{"formula": "In3SbAs2", "sg": "P3m1", "xc": "PBE", "mean atomic volume [Å^3/atom]": 31.9}
{"formula": "ZrRuSiN", "sg": "R3m", "xc": "PET-OMat-S (machine-learned potential)", "remark": "doubtful: it relaxed to a cell whose proportions differ from the given one's by over 8%", "mean atomic volume [Å^3/atom]": 14.8}
{"formula": "NiCoB2", "sg": "I-4m2", "xc": "PET-OMat-S (machine-learned potential)", "mean atomic volume [Å^3/atom]": 7.9}
{"formula": "MgZnAsF", "sg": "P3m1", "case": "at 4 GPa", "xc": "PBEsol", "mean atomic volume [Å^3/atom]": 18.8}
{"formula": "CoNiAl2", "sg": "P4/mmm", "case": "(100) biaxial strain, ε = -1.2%", "xc": "EAM (force field)", "mean atomic volume [Å^3/atom]": 11.5}
{"formula": "Sr2Tl2NP", "sg": "Pmmm", "xc": "PBEsol", "mean atomic volume [Å^3/atom]": 27.2}
{"formula": "Zr2TiN2O", "sg": "I4/mmm", "xc": "PBEsol", "mean atomic volume [Å^3/atom]": 11.1}
{"formula": "PtNiSi2", "sg": "Pmn2_1", "xc": "PBEsol", "mean atomic volume [Å^3/atom]": 13.5}